DFT results

r2SCAN+rVV10 shifted to the HSE06 gap predicts that Cs2NiTe2 (Immm) has a calculated optical absorption onset relative to Eg of 0.87 eV, a direct absorption onset at α = 10 μm⁻¹ of 2.97 eV, a 589 nm absorption coefficient due to k-conserving transitions of 0.00 per μm and a photovoltaic efficiency limit of a 0.5 μm film from direct optical transitions of 7.5 %.
r2SCAN+rVV10 shifted to the HSE06 gap predicts that SrBi2Se4 (R-3m) has a calculated optical absorption onset relative to Eg of 0.49 eV, a direct absorption onset at α = 10 μm⁻¹ of 2.32 eV, a 589 nm absorption coefficient due to k-conserving transitions of 3.7 per μm and a photovoltaic efficiency limit of a 0.5 μm film from direct optical transitions of 21.6 %.
r2SCAN shifted to the HSE06 gap predicts that La2MgMnSe5 (Cmc2_1) has a calculated optical absorption onset relative to Eg of 0.50 eV, a direct absorption onset at α = 10 μm⁻¹ of 3.03 eV, a 589 nm absorption coefficient due to k-conserving transitions of 0.61 per μm and a photovoltaic efficiency limit of a 0.5 μm film from direct optical transitions of 14.4 %.
r2SCAN+rVV10 shifted to the HSE06 gap gives Sr2MgAs2 (Cmc2_1) a calculated optical absorption onset relative to Eg of 0.15 eV, a direct absorption onset at α = 10 μm⁻¹ of 2.63 eV, a 589 nm absorption coefficient due to k-conserving transitions of 3.1 per μm and a photovoltaic efficiency limit of a 0.5 μm film from direct optical transitions of 21.2 %.
r2SCAN+U shifted to the HSE06 gap gives Sr2FeO3 (Immm) a calculated optical absorption onset relative to Eg of 0.64 eV, a direct absorption onset at α = 10 μm⁻¹ of 3.21 eV, a 589 nm absorption coefficient due to k-conserving transitions of 0.00 per μm and a photovoltaic efficiency limit of a 0.5 μm film from direct optical transitions of 3.6 %.
r2SCAN+rVV10 shifted to the HSE06 gap predicts that FrHgPuSe3 (Cmcm) has a calculated optical absorption onset relative to Eg of 0.15 eV, a direct absorption onset at α = 10 μm⁻¹ of 2.22 eV, a 589 nm absorption coefficient due to k-conserving transitions of 2.2 per μm and a photovoltaic efficiency limit of a 0.5 μm film from direct optical transitions of 23.7 %.
r2SCAN shifted to the HSE06 gap predicts that Li4Sm3HoSe8 (R-3m) (remark: 4f levels left out) has a calculated optical absorption onset relative to Eg of 1.04 eV, a direct absorption onset at α = 10 μm⁻¹ of 3.32 eV, a 589 nm absorption coefficient due to k-conserving transitions of 0.00 per μm and a photovoltaic efficiency limit of a 0.5 μm film from direct optical transitions of 2.6 %.
r2SCAN+U shifted to the HSE06 gap predicts that MoP2O7 (C2) has a calculated optical absorption onset relative to Eg of 0.19 eV, a direct absorption onset at α = 10 μm⁻¹ of 3.88 eV, a 589 nm absorption coefficient due to k-conserving transitions of 2.0 per μm and a photovoltaic efficiency limit of a 0.5 μm film from direct optical transitions of 9.7 %.
r2SCAN+U shifted to the HSE06 gap predicts that Ba2PmMoO6 (C2/m) (remark: 4f levels left out) has a calculated optical absorption onset relative to Eg of 1.81 eV, a direct absorption onset at α = 10 μm⁻¹ of 3.11 eV, a 589 nm absorption coefficient due to k-conserving transitions of 0.55 per μm and a photovoltaic efficiency limit of a 0.5 μm film from direct optical transitions of 12.8 %.
r2SCAN shifted to the HSE06 gap gives MnGe4Se5 (I4) a calculated optical absorption onset relative to Eg of 0.13 eV, a direct absorption onset at α = 10 μm⁻¹ of 1.52 eV, a 589 nm absorption coefficient due to k-conserving transitions of 70 per μm and a photovoltaic efficiency limit of a 0.5 μm film from direct optical transitions of 28.7 %.
r2SCAN shifted to the HSE06 gap gives Na6Po2O (P-3m1) a calculated optical absorption onset relative to Eg of 0.25 eV, a direct absorption onset at α = 10 μm⁻¹ of 2.76 eV, a 589 nm absorption coefficient due to k-conserving transitions of 5.4 per μm and a photovoltaic efficiency limit of a 0.5 μm film from direct optical transitions of 24.1 %.
r2SCAN+rVV10 shifted to the HSE06 gap gives CsIn4Cl5 (C2/m) a calculated optical absorption onset relative to Eg of 0.10 eV, a direct absorption onset at α = 10 μm⁻¹ of 2.99 eV, a 589 nm absorption coefficient due to k-conserving transitions of 0.00 per μm and a photovoltaic efficiency limit of a 0.5 μm film from direct optical transitions of 8.5 %.